Calculated properties

Ta2As (Pnnm); r2SCAN+rVV10; ΔE_f: -0.50 eV/atom
NaCuIn2Te4 (I-42m); r²SCAN; optical dielectric constant calculated with r2SCAN: 9.28